Compound & Space group & Case & Theory & Remark & Result \\
\hline
L12 scandium trialuminide & Pm-3m, #221 & P(Al) center & GGA-PBEsol & not checked against measurements & relaxation volume -3.1 Å³; slope of the formation energy with tensile biaxial strain in the (001) plane (minimum over orientations) 6 meV/%; slope of the formation energy with tensile biaxial strain in the (001) plane (maximum over orientations) 73 meV/%; slope of the formation energy with tensile strain under uniaxial stress along [100] (minimum over orientations) -25 meV/%; slope of the formation energy with tensile strain under uniaxial stress along [100] (maximum over orientations) 30 meV/% \\
Ag adatom on Ag(1 ML)/Pt(111), pseudomorphic & - & - & GGA-PBEsol & the added element's arrangement is assumed & distance to the nearest Ag atom (at its lowest site) 2.69 Å; height above the clean surface's outermost atom (at its lowest site) 2.13 Å; Bader charge (at its lowest site) 0.07 e; magnitude of its Hirshfeld spin moment (at its lowest site) 0.00 μB; energy in the hcp hollow less that in the fcc hollow 0.008 eV \\